First-principles data

According to r²SCAN, orthorhombic Mg5TeSe4 [Immm] (remark: doubtful) has a conduction-band effective mass of 0.30 m₀.
According to r²SCAN, orthorhombic Cd5Cu [Cmmm] (remark: doubtful: the k-mesh, or the interpolation on it, may be too coarse) has a density of states within about 0.2 eV of the Fermi energy of 0.343 states/eV per atom.
According to optPBE-vdW, orthorhombic InGaPSb [P2221] has an enthalpy of formation of -0.15 eV per atom.
At the LAK level, orthorhombic Cs2PdS2 [Immm] shows a calculated energy band gap of 1.48 eV.
According to HSE, monoclinic Ca2UAs2O10 [C2/m] has a ρ_calc of 4.930 g/cm³, a mean NN distance of 1.769 Å, an a of 11.93 Å, a lattice parameter b of 5.777 Å, a lattice parameter c of 6.545 Å and a β angle of the conventional unit cell of 110.3 deg.
According to rSCAN, alpha-nickel(II) sulfide [P63/mmc] ((0001) plane strained biaxially by -2.25%) has a density of states within about 0.2 eV of the Fermi energy of 0.615 states/eV per atom.
At the HSEsol level, tetragonal Co7Ga [I4/mmm] shows a density of states within about 0.2 eV of the Fermi energy of 0.373 states/eV per atom, a degree of spin polarisation around EF of -39.58 % and a largest on-site spin moment of 2.005 μB.
At the HSE level, orthorhombic Hf2TaVGe2 [Immm] shows a density of states within about 0.2 eV of the Fermi energy of 0.326 states/eV per atom.
According to r²SCAN, trigonal Pb4Sn2Se5Te [P3m1] (sheared by +1.2% between the [1-100] and [11-20] axes) (remark: doubtful: the gap is so narrow that the bands may be crossed or inverted) has a calculated Eg (direct) of 0.189 eV.
At the CHGNet 0.3.0 (machine-learned potential) level, tetragonal Fe2BiO [I41/amd] shows an atomic volume of 17.9 Å³/atom.
At the GGA-PBEsol level, orthorhombic Hf7AlC2N2 [Pmm2] (at 12 gigapascals) shows an atomic volume of 14.2 Å³/atom.
According to LDA+SOC, monoclinic C8H20AsLiO4 [C2/c] has a largest on-site spin moment of 0.689 μB and a largest orbital moment magnitude on any atom of 0.012 μB.
At the GGA-PBEsol level, tetragonal RaCrS2 [P4/nmm] (ferromagnetic (100) sheets with alternating magnetization) shows an atomic volume of 23.8 Å³/atom.
At the HSE level, tetragonal K4WO5 [I4] shows an atomic volume of 18.1 Å³/atom.
At the GGA-PBEsol level, hexagonal Ru7Co [P-6m2] shows a density of states within about 0.2 eV of the Fermi energy of 0.869 states/eV per atom, a degree of spin polarisation around EF of -1.80 % and a largest on-site spin moment of 1.073 μB.
At the r²SCAN level, tetragonal K2Al3 [I4/mmm] shows a ρ_calc of 1.754 g/cm³, a mean NN distance of 2.983 Å, an a of 6.306 Å, a lattice parameter c of 15.16 Å and an average first-shell bond length around the Al site of 2.690 Å.